ReIrAl3 [Cmcm, No. 63]; r²SCAN; density 11.01 g/cm³; energy above the lowest-energy combination of other phases 70 meV per atom; cohesive energy 5.66 eV per atom; total DOS at the Fermi energy 0.28 per eV per atom
double perovskite Ba2InTaO6; r²SCAN; density 7.73 g/cm³; energy above the lowest-energy combination of other phases -71 meV per atom; cohesive energy 6.13 eV per atom